Computed values

Formula, Symmetry, System, Method, Remark, Result, lab value
α-Si3N4, No. 159, "C incorporated on the Si sublattice (C(Si)), Wyckoff 6c, CN = 4 (N), d_avg = 1.74 Å", G0W0@r2SCAN + r2SCAN relaxation energies, the host's gap may be too narrow; not converged with the cell's size; not checked against measurements, transition level above valence band (0/-1) 4.96 eV; transition level above valence band (-1/-2) 5.17 eV, -
YAG (Y3Al5O12), No. 230, "C incorporated on the Al sublattice (C(Al)), at the 24d position, 4 × O at ⟨d⟩ = 1.77 Å", DD-RSH-CAM, the host's gap may be too wide; this method missed its lab check, transition level above valence band (+1/-1) 6.38 eV; transition level below conduction band (+1/-1) 1.71 eV, -
α-quartz SiO2, P3221, "interstitial Ir, net spin 0 μB at charge +3 and 1 μB at charge +2, in a metastable form at charge +2", hybrid DFT (HSE06), an unsure charge correction, transition level above valence band (+3/+2) 0.34 eV; transition level below conduction band (+3/+2) 7.49 eV, -
GeSi3, No. 115, "Na incorporated on the Si sublattice (Na(Si)), ordered alloy, 2g site coordinated by 2 Si and 2 Ge, mean distance 2.38 Å", hybrid DFT (HSE06), a charge may not be stable; this method missed its lab check, transition level above valence band (0/-1) 0.81 eV; transition level below conduction band (0/-1) 0.11 eV; transition level above valence band (-1/-2) 0.90 eV; transition level below conduction band (-1/-2) 0.02 eV, -
Si, -, "Zr interstitial (Zr(i)), total magnetic moment 3 μB for q = +1 and 2 μB for q = 0", DFT (r2SCAN), the spin is unsure; this method missed its lab check, transition level above valence band (+1/0) 0.56 eV; transition level below conduction band (+1/0) 0.21 eV, "Si (Fd-3m): defect level below the conduction band = 0.41 eV (single crystal, for Zr, donor, interstitial Zr, DLTS), defect level below the conduction band = 0.42 eV (single crystal, for Zr, donor, interstitial, DLTS)"
alpha-Al2O3, -, Er incorporated on the Al sublattice (Er(Al)), r2SCAN with HSE06 band edges + a polaron self-interaction correction, the host's gap may be too narrow; 4f levels left out, transition level above valence band (+1/0) 1.16 eV; transition level below conduction band (+1/0) 6.95 eV, -
AlN, -, Ta incorporated on the Al sublattice (Ta(Al)), DD-RSH-CAM, "spin-orbit coupling matters here, and is left out; less sure for a partly filled d or f shell", transition level above valence band (+2/+1) 3.89 eV; transition level below conduction band (+2/+1) 2.51 eV; transition level above valence band (+1/0) 4.59 eV; transition level below conduction band (+1/0) 1.80 eV; transition level above valence band (0/-1) 5.84 eV; transition level below conduction band (0/-1) 0.55 eV, -
GaN, -, "Fe incorporated on the Ga sublattice (Fe(Ga)), total magnetic moment 5 μB for q = 0 and 4 μB for q = -1", HISS, this level is far from its measurements; this method missed its lab check, transition level above valence band (0/-1) 2.76 eV; transition level below conduction band (0/-1) 1.29 eV, "GaN (P63mc): defect level below the conduction band = 0.58 eV (for Fe, acceptor, Ga site, electron trap E3, DLTS); GaN (wurtzite, P63mc): defect level below the conduction band = 0.7 eV (for Fe, deep acceptor)"
anatase TiO2, -, "Mn incorporated on the Ti sublattice (Mn(Ti)), ground-state structure at each charge state q", hybrid DFT (HSE06), not checked against measurements, transition level above valence band (-1/-2) 3.17 eV; pressure coefficient of the transition level's height above the valence band (-1/-2) 38 meV/GPa; pressure coefficient of the transition level's depth below the conduction band (-1/-2) -39 meV/GPa, -
"adsorbed S atom on suspended monolayer SnS with the puckered, black-phosphorus-like structure", -, -, rev-vdW-DF2, an unsure charge correction; such values missed their lab check, transition level above valence band (+2/0) -0.32 eV; transition level below conduction band (+2/0) 1.83 eV; transition level relative to the vacuum level (+2/0) -5.11 eV, -
substrate-free 1L 2H-MoTe2 containing an intralayer Co interstitial, -, -, hybrid DFT (HSE06), the defect holds the carrier little better than the perfect sheet does; such values missed their lab check, transition level above valence band (-1/-2) 1.94 eV; transition level below conduction band (-1/-2) -0.37 eV; transition level relative to the vacuum level (-1/-2) -3.28 eV, -
vacancy of S in free-standing monolayer MoSSe (Janus 2H), -, -, rev-vdW-DF2, such values missed their lab check, transition level above valence band (+1/0) -0.20 eV; transition level below conduction band (+1/0) 1.81 eV; transition level relative to the vacuum level (+1/0) -6.06 eV; transition level above valence band (0/-1) 1.55 eV; transition level below conduction band (0/-1) 0.06 eV; transition level relative to the vacuum level (0/-1) -4.31 eV, -
cubic BP, -, Zr incorporated on the B sublattice (Zr(B)), G0W0@r2SCAN + r2SCAN relaxation energies, less sure for a partly filled d or f shell; not converged with the cell's size; not checked against measurements, transition level above valence band (+1/0) 1.78 eV, -
cubic BAs, F-43m, interstitial Cr, r2SCAN with HSE06 band edges, a lower state may be missing; less sure for a partly filled d or f shell, transition level above valence band (+1/0) 0.65 eV; transition level below conduction band (+1/0) 1.17 eV, -
4H-SiC, -, "Fe incorporated on the Si sublattice (Fe(Si)), ground-state structure at each charge state q", hybrid DFT (HSE06), not checked against measurements, transition level above valence band (0/-1) 0.96 eV; pressure coefficient of the transition level's height above the valence band (0/-1) 9 meV/GPa; pressure coefficient of the transition level's depth below the conduction band (0/-1) -7 meV/GPa, -
monoclinic HfO2, -, "H–H defect pair (H(i)–H(i)), total magnetic moment 0 μB for q = +2 and 1 μB for q = +1", hybrid DFT (HSE06), one charge is never the lowest (negative U); the pair isn't bound at some charges, transition level above valence band (+2/+1) 5.32 eV; transition level below conduction band (+2/+1) 0.40 eV, -
2H-MoSe2, -, Na interstitial (Na(i)), DD-RSH-CAM + a hydrogenic model with r2SCAN's band mass, a lower state may be missing; this method missed its lab check, transition level above valence band (+1/0) 1.33 eV; transition level below conduction band (+1/0) 0.05 eV, -
cubic In2O3, -, "Y incorporated on the In sublattice (Y(In)), ground-state structure at each charge state q", DD-r2SCAN, not checked against measurements, transition level above valence band (+1/0) 0.58 eV; pressure coefficient of the transition level's height above the valence band (+1/0) -13 meV/GPa; pressure coefficient of the transition level's depth below the conduction band (+1/0) 49 meV/GPa, -
O on B's site beside a vacancy of N in free-standing monolayer h-BN, -, -, hybrid DFT (HSE06), an unsure charge correction; such values missed their lab check, transition level above valence band (-1/-2) 6.63 eV; transition level relative to the vacuum level (-1/-2) 0.06 eV, -
Cu_Pt defect in a free-standing 1T-PtSe2 monolayer, -, -, hybrid DFT (HSE06), such values missed their lab check, transition level above valence band (0/-1) 0.97 eV; transition level below conduction band (0/-1) 1.01 eV; transition level relative to the vacuum level (0/-1) -5.17 eV; transition level above valence band (-1/-2) 2.25 eV; transition level below conduction band (-1/-2) -0.27 eV; transition level relative to the vacuum level (-1/-2) -3.88 eV, -
GeAsSe, No. 52, Co interstitial (Co(i)), DD-RSH-CAM, a lower state may be missing; less sure for a partly filled d or f shell; this method missed its lab check, transition level above valence band (+2/+1) 1.99 eV; transition level below conduction band (+2/+1) 0.49 eV, -
"WSe2 (2H, freestanding monolayer, 2% biaxial compression) with W in place of one Se atom", -, -, r2SCAN+rVV10 with spin–orbit coupling, the same atoms are lower as another defect; such values missed their lab check, transition level above valence band (+1/0) 0.43 eV; transition level below conduction band (+1/0) 0.99 eV; transition level relative to the vacuum level (+1/0) -4.59 eV; transition level above valence band (0/-1) 1.29 eV; transition level below conduction band (0/-1) 0.13 eV; transition level relative to the vacuum level (0/-1) -3.73 eV, -
N occupying the oxygen site in amorphous 10:1:1 In-Ga-Zn oxide, -, "parent site O, CN = 3: Ga (1.84 Å), In (2.04 Å), In (2.14 Å)", DFT (r2SCAN), "a learned potential made the glass; not checked against measurements, and a related check on crystals missed; one site in one model", transition level above valence band (+1/-1) 0.53 eV, -
FeSi-type RuSi, No. 198, Co interstitial (Co(i)), hybrid DFT (HSE06), "an unsure finite-size correction; a lower state may be missing; spin-orbit coupling matters here, and is left out; a charge may not be stable; less sure for a partly filled d or f shell; this method missed its lab check", transition level above valence band (+1/0) 0.39 eV; transition level below conduction band (+1/0) 0.36 eV; transition level above valence band (0/-2) 0.55 eV; transition level below conduction band (0/-2) 0.20 eV, -